Relaxed structures from a DFT study of these cases:
- (cyclopentadienyl)trimethoxohafnium adsorbed on a full inhibitor layer of acetic acid (bound by AcOH → C2H3O2* + ½ H2; 6.7 per nm²) on bare Cu(111)
- the reaction HfCp(OMe)3 → Hf(C5H5)(OMe)2* + OMe* (HfCp(OMe)3 = (cyclopentadienyl)trimethoxohafnium) at a full inhibitor layer of acetic acid (bound by AcOH → C2H3O2* + ½ H2; 6.7 per nm²) on bare Cu(111)
- the reaction [C2H3O2]* + HfCp(OMe)3 → OMe* + [C2H3O2]Hf(C5H5)(OMe)2* (HfCp(OMe)3 = (cyclopentadienyl)trimethoxohafnium) at a full inhibitor layer of acetic acid (bound by AcOH → C2H3O2* + ½ H2; 6.7 per nm²) on bare Cu(111)
- (cyclopentadienyl)trimethoxohafnium adsorbed on a full inhibitor layer of acetic acid (bound by AcOH → C2H3O2* + ½ H2; 6.7 per nm²), less one molecule per cell, on bare Cu(111)
- the reaction HfCp(OMe)3 → Hf(C5H5)(OMe)2* + OMe* (HfCp(OMe)3 = (cyclopentadienyl)trimethoxohafnium) at a full inhibitor layer of acetic acid (bound by AcOH → C2H3O2* + ½ H2; 6.7 per nm²), less one molecule per cell, on bare Cu(111)
- the reaction [C2H3O2]* + HfCp(OMe)3 → OMe* + [C2H3O2]Hf(C5H5)(OMe)2* (HfCp(OMe)3 = (cyclopentadienyl)trimethoxohafnium) at a full inhibitor layer of acetic acid (bound by AcOH → C2H3O2* + ½ H2; 6.7 per nm²), less one molecule per cell, on bare Cu(111)

They can include metastable forms and reference structures, such as a clean host or a free molecule. Learned potentials proposed many of the starting structures, and made any amorphous part.

A slab (C28Cu108H44HfO23), relaxed in r2SCAN+rVV10 with the first 54 atoms held:
204
Lattice="13.0813 0 0 -6.5407 11.3288 0 0 0 30" pbc="T T F"
Cu 2.907 0 6
Cu 7.267 0 6
Cu 11.628 0 6
Cu 0.727 1.259 6
Cu 5.087 1.259 6
Cu 9.448 1.259 6
Cu -1.454 2.518 6
Cu 2.907 2.518 6
Cu 7.267 2.518 6
Cu 0.727 3.776 6
Cu 5.087 3.776 6
Cu 9.448 3.776 6
Cu -1.454 5.035 6
Cu 2.907 5.035 6
Cu 7.267 5.035 6
Cu -3.634 6.294 6
Cu 0.727 6.294 6
Cu 5.087 6.294 6
Cu -1.454 7.553 6
Cu 2.907 7.553 6
Cu 7.267 7.553 6
Cu -3.634 8.811 6
Cu 0.727 8.811 6
Cu 5.087 8.811 6
Cu -5.814 10.07 6
Cu -1.453 10.07 6
Cu 2.907 10.07 6
Cu 1.454 0 8.056
Cu 5.814 0 8.056
Cu 10.174 0 8.056
Cu -0.727 1.259 8.056
Cu 3.634 1.259 8.056
Cu 7.994 1.259 8.056
Cu 1.454 2.518 8.056
Cu 5.814 2.518 8.056
Cu 10.174 2.518 8.056
Cu -0.727 3.776 8.056
Cu 3.634 3.776 8.056
Cu 7.994 3.776 8.056
Cu -2.907 5.035 8.056
Cu 1.454 5.035 8.056
Cu 5.814 5.035 8.056
Cu -0.727 6.294 8.056
Cu 3.634 6.294 8.056
Cu 7.994 6.294 8.056
Cu -2.907 7.553 8.056
Cu 1.454 7.553 8.056
Cu 5.814 7.553 8.056
Cu -5.087 8.811 8.056
Cu -0.727 8.811 8.056
Cu 3.634 8.811 8.056
Cu -2.907 10.07 8.056
Cu 1.454 10.07 8.056
Cu 5.814 10.07 8.056
Cu 2.17 1.244 10.142
Cu 6.549 1.254 10.091
Cu 4.349 2.493 10.107
Cu 8.708 2.494 10.143
Cu 2.167 3.725 10.076
Cu 10.893 3.739 10.138
Cu 6.537 3.778 10.104
Cu -0.003 4.994 10.088
Cu 4.339 5.007 10.075
Cu 8.697 4.999 10.088
Cu -2.172 6.266 10.072
Cu 2.166 6.29 10.074
Cu 6.51 6.285 10.079
Cu -0.006 7.548 10.087
Cu 4.344 7.551 10.126
Cu 8.707 7.558 10.083
Cu -2.194 8.795 10.121
Cu 2.176 8.815 10.107
Cu 6.513 8.81 10.11
Cu -4.374 10.046 10.137
Cu -0.008 10.062 10.068
Cu -2.191 11.304 10.101
Cu 2.197 11.318 10.149
Cu 10.881 1.235 10.154
Cu -0.013 2.475 10.154
Cu 4.356 10.053 10.161
Cu 6.542 11.311 10.167
Cu 2.851 5.019 12.027
Cu 9.452 6.282 12.015
Cu 7.272 0.024 12.095
Cu 5.085 1.231 12.081
Cu 7.212 2.572 12.149
Cu 0.732 3.733 12.122
Cu 5.08 3.776 12.111
Cu 9.427 3.808 12.144
Cu -1.471 4.984 12.121
Cu 7.265 5.097 12.136
Cu 5 6.238 12.086
Cu 0.708 6.291 12.071
Cu -1.466 7.512 12.12
Cu 2.849 7.518 12.127
Cu 7.27 7.515 12.069
Cu 0.71 8.762 12.103
Cu -1.482 10.027 12.13
Cu -3.625 11.281 12.116
Cu 0.768 1.225 12.233
Cu 9.376 1.283 12.241
Cu 2.949 2.518 12.185
Cu 11.63 2.492 12.193
Cu -3.622 8.722 12.214
Cu 5.095 8.728 12.202
Cu 2.911 10.042 12.203
Cu 7.278 9.988 12.184
Cu 5.075 11.299 12.174
O 0.032 10.071 13.427
O -0.813 6.158 13.721
O 1.554 4.536 13.819
O 2.947 0 14.036
O 5.287 1.168 14.008
O 6.388 3.1 14.041
O 4.803 5.649 13.991
O 7.031 5.802 14.013
O -2.705 8.746 14.046
O 11.632 0.066 14.115
O 11.68 2.303 14.141
O 9.285 3.825 14.089
O 2.52 7.547 14.061
O 7.344 9.592 14.124
O 2.835 9.769 14.149
O 1.106 1.256 14.203
O 8.928 1.608 14.196
O 3.22 3.094 14.173
O 5.387 8.508 14.169
C 5.803 2.13 14.615
C 2.431 3.98 14.572
C 5.91 5.706 14.59
H -3.539 6.297 14.577
C 2.081 0.622 14.694
C 11.691 1.174 14.703
C 9.049 2.754 14.714
C 2.7 8.639 14.679
C 6.36 9.081 14.726
C 0.05 10.212 14.84
C -0.746 6.128 14.997
H 8.261 7.353 15.057
H 0.767 10.992 15.114
H -0.504 4.042 15.224
C -2.928 8.259 15.18
H -0.951 10.455 15.191
C -3.805 7.063 15.313
H 0.364 9.266 15.28
H -2.115 4.622 15.473
O -0.471 7.171 15.646
C -1.069 4.852 15.684
H 2.698 5.56 15.925
C 2.476 4.492 15.979
C 5.672 2.122 16.112
C 5.881 5.655 16.091
C 2.27 0.628 16.186
C 11.73 1.126 16.206
C 8.935 2.894 16.21
C 2.758 8.54 16.181
O -2.421 8.761 16.243
C 6.39 9.121 16.233
H 4.697 2.553 16.342
H -3.772 6.648 16.32
H 3.135 1.253 16.404
H 8.294 3.745 16.436
H 1.494 4.391 16.441
H 5.513 4.676 16.392
H 3.694 8.04 16.439
H 12.457 0.383 16.522
H 5.679 1.098 16.479
H 6.87 5.817 16.516
H 5.174 6.394 16.466
H 1.943 7.914 16.549
H -4.034 10.947 16.522
H 10.752 0.799 16.563
H -1.106 2.096 16.634
H 6.438 2.709 16.604
H 9.922 3.118 16.616
H 3.224 3.98 16.579
H 6.616 8.127 16.62
H 5.414 9.418 16.611
H 2.737 9.525 16.643
H 7.159 9.804 16.582
H 1.404 1.029 16.708
H 8.56 1.984 16.674
H -0.888 4.925 16.754
H 0.58 10.669 17.374
Hf -0.996 7.903 17.617
H -2.074 10.884 17.75
O 0.404 6.594 18.09
C 0.003 10.178 18.143
O -2.399 6.736 18.267
C -1.393 10.311 18.357
H 2.394 6.541 18.609
H 9.788 5.024 18.945
C 1.409 6.211 18.968
H 1.445 5.118 19.063
C 0.507 9.291 19.119
C -2.493 5.72 19.222
H 1.533 8.969 19.21
H -1.553 5.159 19.3
C -1.746 9.499 19.453
H -2.746 9.352 19.834
C -0.575 8.86 19.922
H 1.265 6.628 19.975
H -2.731 6.132 20.211
H -0.518 8.155 20.738

A slab (C20Cu108H30O20), relaxed in r2SCAN+rVV10 with the first 54 atoms held:
178
Lattice="13.0813 0 0 -6.5407 11.3288 0 0 0 25" pbc="T T F"
Cu 2.907 0 6
Cu 7.267 0 6
Cu 11.628 0 6
Cu 0.727 1.259 6
Cu 5.087 1.259 6
Cu 9.448 1.259 6
Cu -1.454 2.518 6
Cu 2.907 2.518 6
Cu 7.267 2.518 6
Cu 0.727 3.776 6
Cu 5.087 3.776 6
Cu 9.448 3.776 6
Cu -1.454 5.035 6
Cu 2.907 5.035 6
Cu 7.267 5.035 6
Cu -3.634 6.294 6
Cu 0.727 6.294 6
Cu 5.087 6.294 6
Cu -1.454 7.553 6
Cu 2.907 7.553 6
Cu 7.267 7.553 6
Cu -3.634 8.811 6
Cu 0.727 8.811 6
Cu 5.087 8.811 6
Cu -5.814 10.07 6
Cu -1.453 10.07 6
Cu 2.907 10.07 6
Cu 1.454 0 8.056
Cu 5.814 0 8.056
Cu 10.174 0 8.056
Cu -0.727 1.259 8.056
Cu 3.634 1.259 8.056
Cu 7.994 1.259 8.056
Cu 1.454 2.518 8.056
Cu 5.814 2.518 8.056
Cu 10.174 2.518 8.056
Cu -0.727 3.776 8.056
Cu 3.634 3.776 8.056
Cu 7.994 3.776 8.056
Cu -2.907 5.035 8.056
Cu 1.454 5.035 8.056
Cu 5.814 5.035 8.056
Cu -0.727 6.294 8.056
Cu 3.634 6.294 8.056
Cu 7.994 6.294 8.056
Cu -2.907 7.553 8.056
Cu 1.454 7.553 8.056
Cu 5.814 7.553 8.056
Cu -5.087 8.811 8.056
Cu -0.727 8.811 8.056
Cu 3.634 8.811 8.056
Cu -2.907 10.07 8.056
Cu 1.454 10.07 8.056
Cu 5.814 10.07 8.056
Cu 2.169 1.244 10.131
Cu 6.556 1.263 10.072
Cu 4.358 2.5 10.096
Cu 8.707 2.492 10.149
Cu 2.171 3.734 10.076
Cu 10.898 3.737 10.135
Cu 6.541 3.777 10.123
Cu 0.004 4.995 10.099
Cu 4.331 5.018 10.08
Cu 8.704 4.996 10.09
Cu -2.165 6.266 10.087
Cu 2.16 6.299 10.092
Cu 6.514 6.274 10.08
Cu -0.017 7.541 10.088
Cu 4.353 7.543 10.137
Cu 8.709 7.549 10.065
Cu -2.182 8.784 10.108
Cu 2.191 8.806 10.084
Cu 6.511 8.816 10.098
Cu -4.381 10.054 10.117
Cu -0.014 10.076 10.095
Cu -2.192 11.293 10.08
Cu 10.879 1.235 10.156
Cu -0.007 2.478 10.159
Cu 4.353 10.053 10.165
Cu 2.188 11.322 10.152
Cu 6.534 11.316 10.171
Cu 5.084 1.217 12.033
Cu 2.843 5.034 12.046
Cu 9.443 6.281 12.02
Cu 7.267 7.52 12.041
Cu 7.254 0.005 12.113
Cu 2.973 2.499 12.145
Cu 0.753 3.727 12.132
Cu 5.063 3.786 12.114
Cu 9.433 3.792 12.144
Cu -1.482 4.953 12.124
Cu 5.037 6.24 12.114
Cu 0.716 6.333 12.102
Cu 2.868 7.527 12.15
Cu -3.665 8.733 12.125
Cu 0.723 8.816 12.051
Cu -3.608 11.285 12.099
Cu 0.785 1.215 12.245
Cu 9.389 1.279 12.246
Cu -1.425 2.477 12.194
Cu 7.197 2.578 12.174
Cu 7.283 5.09 12.165
Cu -1.46 7.52 12.176
Cu 5.093 8.741 12.194
Cu -1.436 10.021 12.155
Cu 7.279 9.998 12.182
Cu 2.865 10.05 12.179
Cu 5.066 11.287 12.185
O -0.688 6.069 13.57
O -2.265 8.843 13.608
O 6.092 0.433 13.728
O 1.737 4.493 13.808
O 3.107 0.078 14.016
O 4.932 5.432 13.96
O 11.601 0.067 14.127
O -1.295 2.301 14.139
O 3.34 2.969 14.115
O 9.35 3.808 14.085
O 7.158 5.593 14.115
O 2.697 7.571 14.095
O 5.387 8.524 14.138
O 7.36 9.589 14.123
O 2.397 9.795 14.059
O 1.17 1.178 14.207
O 9.06 1.584 14.198
O 6.451 2.59 14.159
C 6.193 1.424 14.542
C 2.569 3.853 14.55
C 6.013 5.491 14.625
C 2.191 0.618 14.692
C 11.728 1.176 14.709
C 9.13 2.735 14.713
H -3.151 6.679 14.687
C 2.542 8.686 14.661
C 6.375 9.057 14.711
C -0.468 6.175 14.893
C -2.437 8.714 14.937
H -4.359 7.858 15.142
H -0.436 4.102 15.344
C -3.324 7.557 15.314
O 0.055 7.154 15.369
H -2.008 4.823 15.452
C -0.956 5 15.68
O -1.953 9.474 15.739
C 5.999 1.087 15.981
C 2.557 4.217 16
H 5.213 0.337 16.067
H 2.519 5.304 16.086
C 5.9 5.403 16.12
C 2.378 0.622 16.183
C 11.768 1.136 16.21
C 8.916 2.88 16.195
C 2.499 8.739 16.159
C 6.407 9.008 16.214
H 6.92 0.605 16.323
H 8.022 3.487 16.341
H 3.147 1.36 16.416
H 1.644 3.817 16.448
H 5.67 4.364 16.364
H -3.186 7.307 16.365
H 12.499 0.396 16.528
H 3.419 3.807 16.518
H 5.076 6.023 16.472
H 6.632 7.987 16.527
H 1.454 8.833 16.458
H 3.046 9.616 16.505
H -3.788 10.98 16.509
H 10.792 0.806 16.57
H 5.807 1.974 16.582
H -1.075 2.11 16.632
H 9.755 3.417 16.638
H 6.837 5.679 16.599
H 2.905 7.827 16.592
H 5.425 9.264 16.609
H 7.173 9.669 16.612
H 1.462 0.895 16.702
H 8.791 1.917 16.682
H -0.806 5.175 16.743

A slab (C28Cu108H44HfO23), relaxed in r2SCAN+rVV10 with the first 54 atoms held:
204
Lattice="13.0813 0 0 -6.5407 11.3288 0 0 0 30" pbc="T T F"
Cu 2.907 0 6
Cu 7.267 0 6
Cu 11.628 0 6
Cu 0.727 1.259 6
Cu 5.087 1.259 6
Cu 9.448 1.259 6
Cu -1.454 2.518 6
Cu 2.907 2.518 6
Cu 7.267 2.518 6
Cu 0.727 3.776 6
Cu 5.087 3.776 6
Cu 9.448 3.776 6
Cu -1.454 5.035 6
Cu 2.907 5.035 6
Cu 7.267 5.035 6
Cu -3.634 6.294 6
Cu 0.727 6.294 6
Cu 5.087 6.294 6
Cu -1.454 7.553 6
Cu 2.907 7.553 6
Cu 7.267 7.553 6
Cu -3.634 8.811 6
Cu 0.727 8.811 6
Cu 5.087 8.811 6
Cu -5.814 10.07 6
Cu -1.453 10.07 6
Cu 2.907 10.07 6
Cu 1.454 0 8.056
Cu 5.814 0 8.056
Cu 10.174 0 8.056
Cu -0.727 1.259 8.056
Cu 3.634 1.259 8.056
Cu 7.994 1.259 8.056
Cu 1.454 2.518 8.056
Cu 5.814 2.518 8.056
Cu 10.174 2.518 8.056
Cu -0.727 3.776 8.056
Cu 3.634 3.776 8.056
Cu 7.994 3.776 8.056
Cu -2.907 5.035 8.056
Cu 1.454 5.035 8.056
Cu 5.814 5.035 8.056
Cu -0.727 6.294 8.056
Cu 3.634 6.294 8.056
Cu 7.994 6.294 8.056
Cu -2.907 7.553 8.056
Cu 1.454 7.553 8.056
Cu 5.814 7.553 8.056
Cu -5.087 8.811 8.056
Cu -0.727 8.811 8.056
Cu 3.634 8.811 8.056
Cu -2.907 10.07 8.056
Cu 1.454 10.07 8.056
Cu 5.814 10.07 8.056
Cu -0.003 7.524 10.037
Cu 2.167 1.248 10.147
Cu 6.508 1.239 10.063
Cu 10.903 1.26 10.121
Cu 8.739 2.516 10.075
Cu 2.14 3.744 10.092
Cu 6.534 3.756 10.067
Cu -0.03 5.002 10.11
Cu 4.363 5.013 10.078
Cu 8.712 5.003 10.115
Cu -2.192 6.253 10.059
Cu 2.162 6.286 10.098
Cu 6.523 6.288 10.131
Cu 4.347 7.538 10.14
Cu 8.71 7.538 10.109
Cu -2.207 8.812 10.097
Cu 2.197 8.799 10.086
Cu -0.024 10.046 10.053
Cu 4.363 10.053 10.141
Cu -2.208 11.318 10.135
Cu 2.196 11.311 10.089
Cu -0.016 2.5 10.168
Cu 4.338 2.497 10.155
Cu -2.18 3.774 10.183
Cu 6.544 8.783 10.164
Cu -4.383 10.054 10.162
Cu 6.546 11.306 10.157
Cu 7.264 2.455 12.015
Cu 2.907 5.028 12.021
Cu -1.486 7.513 11.97
Cu 0.709 8.795 12.01
Cu 0.702 11.283 12.017
Cu 11.595 0.013 12.126
Cu 9.412 1.266 12.098
Cu 5.133 3.756 12.117
Cu 7.272 4.971 12.118
Cu -3.586 6.217 12.067
Cu 0.707 6.252 12.078
Cu -1.43 10.044 12.132
Cu 0.732 1.261 12.211
Cu 5.108 1.252 12.195
Cu 11.605 2.545 12.199
Cu 2.911 2.563 12.182
Cu 0.679 3.802 12.17
Cu 9.43 3.777 12.201
Cu 5.033 6.272 12.152
Cu 7.308 7.447 12.205
Cu 2.836 7.52 12.177
Cu -3.613 8.759 12.152
Cu 5.068 8.77 12.16
Cu 7.252 10.013 12.232
Cu 2.849 10.053 12.168
Cu -3.633 11.319 12.172
O -0.454 7.038 13.565
O 8.417 1.592 13.875
O 6.169 4.192 13.903
O 11.381 0.213 14.049
O 2.976 3.449 14.013
O -0.948 10.164 14.043
O 2.867 0.101 14.122
O 0.897 4.302 14.12
O 4.905 6.021 14.129
O 7.817 7.077 14.149
O 2.432 7.667 14.126
O -3.45 8.405 14.077
O 5.114 8.765 14.105
O 2.415 9.916 14.113
O 5.457 1.078 14.159
O 0.978 1.307 14.178
O 11.471 2.433 14.25
O 7.077 9.837 14.211
O 9.063 3.686 14.319
O -2.063 5.819 14.506
C 2.041 4.075 14.602
C 5.612 5.11 14.601
C -1.114 6.619 14.586
C 1.951 0.721 14.719
C 11.327 1.254 14.726
C 8.507 2.587 14.65
C -4.316 7.721 14.684
C 2.445 8.796 14.691
C 6.061 9.305 14.729
C -1.018 11.261 14.673
Cu -2.285 3.957 15.399
H 2.765 5.673 15.737
H -0.639 8.324 15.693
H 6.809 2.4 15.831
C 2.389 4.665 15.942
C -0.639 7.245 15.863
C 7.886 2.427 16.003
H 0.393 6.933 16.03
C 5.856 5.089 16.084
C 2.073 0.81 16.219
C 11.046 1.069 16.189
H 6.929 5.198 16.245
C -4.204 7.721 16.186
C 2.471 8.8 16.202
C 5.966 9.272 16.234
C -0.995 11.14 16.177
H 10.362 0.229 16.297
H 2.858 1.537 16.447
H 8.176 1.467 16.43
H 3.181 4.089 16.418
H -0.393 4.822 16.419
H 5.552 4.129 16.504
H -3.167 7.578 16.477
H -4.502 8.71 16.535
H 4.973 9.588 16.541
H -1.744 10.404 16.474
H -0.015 10.768 16.487
H 1.529 4.743 16.602
H 5.318 5.901 16.569
H 8.237 6.973 16.648
H 3.145 8.02 16.556
H 6.102 8.24 16.565
H 1.474 8.589 16.589
H 2.781 9.772 16.579
H -4.159 11.177 16.629
H 5.347 0.765 16.661
H 11.98 0.822 16.697
H 1.139 1.14 16.668
H 10.626 1.959 16.653
H 8.146 3.242 16.673
H -1.248 6.998 16.728
H 6.719 9.906 16.697
H -2.974 5.547 17.034
C -1.074 4.304 17.079
C -2.444 4.674 17.388
C -0.67 3.325 18.037
H 0.303 2.857 18.075
C 10.243 3.895 18.522
H 2.766 5.662 18.479
H -2.841 8.871 18.539
H -1.071 8.913 18.653
C -1.762 3.058 18.887
H 9.282 3.946 19.013
H 2.389 7.306 19.023
O 0.824 5.985 19.075
C -1.982 8.523 19.123
C 2.188 6.246 19.203
O -1.961 7.128 19.177
Hf -0.998 5.46 19.335
H 11.317 2.353 19.705
H -2.059 8.947 20.13
H 2.536 5.993 20.211
O -1.086 5.009 21.193
H -1.839 3.407 22.243
C -1.389 4.394 22.402
H -0.482 4.262 23.002
H -2.094 5.001 22.978

A slab (C28Cu108H44HfO23), relaxed in r2SCAN+rVV10 with the first 54 atoms held:
204
Lattice="13.0813 0 0 -6.5407 11.3288 0 0 0 30" pbc="T T F"
Cu 2.907 0 6
Cu 7.267 0 6
Cu 11.628 0 6
Cu 0.727 1.259 6
Cu 5.087 1.259 6
Cu 9.448 1.259 6
Cu -1.454 2.518 6
Cu 2.907 2.518 6
Cu 7.267 2.518 6
Cu 0.727 3.776 6
Cu 5.087 3.776 6
Cu 9.448 3.776 6
Cu -1.454 5.035 6
Cu 2.907 5.035 6
Cu 7.267 5.035 6
Cu -3.634 6.294 6
Cu 0.727 6.294 6
Cu 5.087 6.294 6
Cu -1.454 7.553 6
Cu 2.907 7.553 6
Cu 7.267 7.553 6
Cu -3.634 8.811 6
Cu 0.727 8.811 6
Cu 5.087 8.811 6
Cu -5.814 10.07 6
Cu -1.453 10.07 6
Cu 2.907 10.07 6
Cu 1.454 0 8.056
Cu 5.814 0 8.056
Cu 10.174 0 8.056
Cu -0.727 1.259 8.056
Cu 3.634 1.259 8.056
Cu 7.994 1.259 8.056
Cu 1.454 2.518 8.056
Cu 5.814 2.518 8.056
Cu 10.174 2.518 8.056
Cu -0.727 3.776 8.056
Cu 3.634 3.776 8.056
Cu 7.994 3.776 8.056
Cu -2.907 5.035 8.056
Cu 1.454 5.035 8.056
Cu 5.814 5.035 8.056
Cu -0.727 6.294 8.056
Cu 3.634 6.294 8.056
Cu 7.994 6.294 8.056
Cu -2.907 7.553 8.056
Cu 1.454 7.553 8.056
Cu 5.814 7.553 8.056
Cu -5.087 8.811 8.056
Cu -0.727 8.811 8.056
Cu 3.634 8.811 8.056
Cu -2.907 10.07 8.056
Cu 1.454 10.07 8.056
Cu 5.814 10.07 8.056
Cu -0.002 7.544 10.045
Cu 4.341 0.008 10.137
Cu 6.529 1.291 10.121
Cu 10.92 1.251 10.078
Cu 8.731 2.52 10.086
Cu 2.147 3.739 10.095
Cu 6.549 3.755 10.105
Cu -0.034 5.001 10.118
Cu 4.367 4.999 10.089
Cu 8.717 4.996 10.081
Cu -2.191 6.263 10.066
Cu 2.159 6.275 10.096
Cu 6.523 6.278 10.119
Cu 4.348 7.518 10.137
Cu 8.701 7.557 10.079
Cu -2.206 8.818 10.101
Cu 2.198 8.787 10.084
Cu 6.534 8.791 10.146
Cu 4.356 10.047 10.127
Cu -0.024 10.071 10.058
Cu 2.189 11.298 10.062
Cu 2.166 1.252 10.152
Cu -0.018 2.491 10.162
Cu 4.343 2.502 10.172
Cu 10.878 3.756 10.151
Cu -4.38 10.057 10.169
Cu 6.545 11.301 10.16
Cu 7.283 0.027 12.032
Cu 9.442 1.22 12.004
Cu 2.9 5.014 12.031
Cu 9.436 6.251 12.003
Cu -1.461 7.536 12.017
Cu 0.711 8.833 12.016
Cu 5.176 3.739 12.149
Cu 7.322 5 12.084
Cu 0.694 6.274 12.091
Cu 7.269 7.476 12.143
Cu 5.044 8.767 12.136
Cu -1.423 10.051 12.111
Cu 5.035 11.325 12.128
Cu 0.708 1.246 12.203
Cu 5.149 1.249 12.219
Cu 7.433 2.539 12.184
Cu 11.553 2.523 12.168
Cu 2.905 2.558 12.204
Cu 0.664 3.787 12.16
Cu -1.569 5.006 12.168
Cu 5.046 6.241 12.165
Cu 2.837 7.499 12.163
Cu -3.62 8.763 12.173
Cu 2.839 10.045 12.154
Cu 7.235 10.011 12.243
Cu -3.641 11.32 12.171
O -0.358 7.124 13.711
O 8.43 3.41 13.934
O 5.716 3.912 14.048
O 7.765 6.92 14.009
O 2.245 9.817 14.048
O -1.143 10.019 14.043
O 2.774 0.063 14.113
O 11.204 0.215 14.053
O 2.901 3.359 14.077
O 0.8 4.13 14.148
O 4.891 5.994 14.113
O 2.467 7.584 14.113
O -3.477 8.212 14.085
O 5.042 8.768 14.072
O 5.345 0.933 14.166
O 0.875 1.247 14.175
O 11.381 2.439 14.197
O -1.712 5.42 14.204
O 7.045 9.756 14.221
H 8.443 0.835 14.37
C -1.034 6.435 14.546
C 8.735 7.475 14.615
C 1.872 0.697 14.715
C 11.307 1.264 14.715
C 1.96 3.964 14.655
C 5.383 4.972 14.652
C 2.347 8.71 14.657
C 6.016 9.228 14.717
C -1.189 11.107 14.677
C 8.431 2.881 15.05
C 8.142 1.434 15.233
H 7.054 1.374 15.3
Cu -0.946 3.778 15.463
H 2.613 5.609 15.743
C 2.232 4.609 15.98
C -0.964 6.899 15.962
H -1.181 7.969 15.963
H 8.587 1.022 16.138
C 5.652 5.029 16.13
C 8.841 7.183 16.082
C 2.042 0.841 16.204
C 11.327 1.127 16.205
O 8.625 3.567 16.156
H 6.689 5.354 16.241
H 9.161 6.142 16.191
C 2.272 8.76 16.161
C 5.919 9.109 16.218
C -1.189 10.992 16.179
H 0.059 6.75 16.31
H 3.003 1.326 16.385
H 10.671 0.309 16.496
H 12.345 0.87 16.501
H 3.001 4.064 16.525
H 7.855 7.282 16.528
H 5.764 8.059 16.47
H 1.234 8.608 16.46
H 2.592 9.735 16.526
H -2.025 10.356 16.476
H -0.265 10.506 16.498
H 1.248 1.44 16.644
H 5.556 4.041 16.575
H 1.315 4.708 16.562
H 4.997 5.749 16.618
H -1.62 6.337 16.614
H -3.533 7.845 16.574
H 2.876 7.966 16.598
H 5.039 9.653 16.559
H 5.276 0.637 16.653
H 11.044 2.054 16.703
H 6.807 9.496 16.713
H -4.464 11.182 16.666
O -0.823 4.226 17.262
H 0.804 3.168 18.044
H 4.408 2.782 18.072
Hf 8.272 3.038 18.119
O 6.438 2.489 18.17
C -0.242 3.456 18.256
H -2.603 5.2 18.286
H 7.92 6.153 18.296
O 9.157 1.375 18.471
H -0.78 2.509 18.456
C 5.17 2.366 18.741
H 10.956 0.469 18.881
H 4.933 1.312 18.916
C 9.664 4.918 18.944
C 8.323 5.385 18.936
H -0.22 4.01 19.211
C 9.93 0.521 19.26
H 2.962 10.842 19.252
H 5.114 2.898 19.697
C 9.754 3.906 19.927
C 7.596 4.662 19.91
H 6.545 4.778 20.128
H 10.642 3.333 20.152
H 9.967 0.871 20.298
C 8.479 3.741 20.52
H 8.218 3.023 21.286
